Computed values

Calculations on TiHfCN (space group I-4m2) with GGA-PBEsol yield a volume per atom of 10.8 Å³ per atom.